Calculated properties

According to r²SCAN+rVV10, Pna21 LiB3O5(100) on Ia-3 Gd2O3(110) has a work of separation of 1.67 J m⁻², a shortest interfacial contact distance of 1.41 Å and an interfacial dipole of 1.48 eV.